SiNCl (Pca2_1); HSE06 with spin-orbit coupling; spin splitting at the conduction edge in HSE06 0.000 meV; band gap with spin-orbit coupling in HSE06 6.88 eV; share of the valence edge's spins on one axis in HSE06 100 %; spin splitting at the valence edge in HSE06 12 meV; linear coefficient of the valence edge's spin splitting in HSE06 0.11 eV Å; linear coefficient of the conduction edge's spin splitting in HSE06 0.00 eV Å
Sr3InSbO7 (I4mm); HSE06 with spin-orbit coupling; spin splitting at the conduction edge in HSE06 0.000 meV; band gap with spin-orbit coupling in HSE06 1.97 eV; spin splitting at the valence edge in HSE06 0.000 meV; Rashba coefficient of the valence edge in HSE06 0.02 eV Å; Rashba coefficient of the conduction edge in HSE06 0.0319 eV Å; excess of the least direct gap over the band gap with spin-orbit coupling in HSE06 1.47 eV